At the LAK on r²SCAN geometries level, a Ga atom (bonded to 5 O; 3.84 Å from the defect) at an O vacancy holding one H (charge -1; as H on metal; the missing O was bonded to 2 Ga and 1 Zn; nearest metals Ga at 1.4 Å, Ga at 1.8 Å, Zn at 2.8 Å, Ga at 3.2 Å and Ga at 3.3 Å) in amorphous gallium-zinc oxide (5:1 Ga:Zn) (remark: such values missed their lab check; a learned potential made the glass; metals trap two of the electrons) shows a C_Q(⁷¹Ga) of -10.8 MHz.
According to r²SCAN with semicore states, a Ga atom (bonded to 4 O at 1.81 to 1.92 Å) (the higher in coupling of 2 such) in amorphous Ga2O3 (melt-quench model no. 8, without defects) (remark: such values missed their lab check; a learned potential made the glass) has a C_Q(⁷¹Ga) of 33.8 MHz.
At the LAK on r²SCAN geometries level, a Ga atom (bonded to 4 O at 1.82 to 1.87 Å) in amorphous gallium-zinc oxide (1:1 Ga:Zn) (melt-quench model no. 8, without defects) (remark: such values missed their lab check; a learned potential made the glass) shows a C_Q(⁷¹Ga) of 10.0 MHz.
At the LAK on r²SCAN geometries level, a Ga atom (bonded to 5 O at 1.82 to 2.11 Å) in amorphous indium-gallium oxide (1:5 In:Ga) (melt-quench model no. 5, without defects) (remark: such values missed their lab check; a learned potential made the glass; the sign means little, as η is near 1) shows a C_Q(⁷¹Ga) of -20.0 MHz.
At the LAK on r²SCAN geometries level, a Ga atom (bonded to 4 O; 2.81 Å from the defect) at an O vacancy (charge +2; the missing O was bonded to 2 Ga and 1 Zn; nearest metals Zn at 2.4 Å, Ga at 2.5 Å, Ga at 2.8 Å, Ga at 2.9 Å and Zn at 3.3 Å) in amorphous gallium-zinc oxide (2:1 Ga:Zn) (remark: such values missed their lab check; a learned potential made the glass) shows a C_Q(⁷¹Ga) of 17.8 MHz.
At the HSE06 on r²SCAN geometries level, a Ga atom (bonded to 4 O and 1 H; to 5 O without the defect; 1.85 Å from the defect) at interstitial H (charge -1; as H on metal; nearest metals In at 1.8 Å, Ga at 1.9 Å, In at 2.5 Å, Zn at 2.6 Å and In at 3.2 Å) in amorphous oxide with a metal composition of In:Ga:Zn = 2:3:1 (remark: such values missed their lab check; a learned potential made the glass; usually not the lowest form at this charge) shows a C_Q(⁷¹Ga) of 28.3 MHz.
According to LAK on r²SCAN geometries, a Ga atom (bonded to 4 O at 1.78 to 1.87 Å) (the lower in coupling of 2 such) in amorphous oxide with a metal composition of In:Ga:Zn = 1:4:1 (melt-quench model no. 5, without defects) (remark: such values missed their lab check; a learned potential made the glass) has a C_Q(⁷¹Ga) of -21.0 MHz.
At the LAK on r²SCAN geometries level, a Ga atom (bonded to 6 O at 1.91 to 2.17 Å) in amorphous indium-gallium oxide (1:2 In:Ga) (melt-quench model no. 4, without defects) (remark: such values missed their lab check; a learned potential made the glass) shows a C_Q(⁷¹Ga) of -6.2 MHz.
According to LAK on r²SCAN geometries, a Ga atom (bonded to 4 O; 3.66 Å from the defect) (the higher in coupling of 2 such) at interstitial H (charge -1; as H on metal; nearest metals Ga at 1.6 Å, Ga at 2.4 Å, Zn at 3.0 Å, Zn at 3.2 Å and Zn at 3.3 Å) in amorphous Ga-Zn oxide (Ga:Zn = 1:2) (remark: such values missed their lab check; a learned potential made the glass; usually not the lowest form at this charge; includes a lasting rearrangement of the glass) has a C_Q(⁷¹Ga) of 14.5 MHz.
At the r2SCAN meta-GGA level, a Ga atom (bonded to 4 O; to 5 O without the defect; 2.07 Å from the defect) at an O vacancy (charge +2; the missing O was bonded to 1 In and 2 Ga; nearest metals Ga at 1.9 Å, Ga at 2.1 Å, In at 2.1 Å, In at 3.3 Å and Ga at 3.5 Å) in amorphous oxide with a metal composition of In:Ga:Zn = 3:2:1 (remark: such values missed their lab check; a learned potential made the glass; includes a lasting rearrangement of the glass) shows a C_Q(⁷¹Ga) of -17.5 MHz and an EFG asymmetry parameter η of 0.41.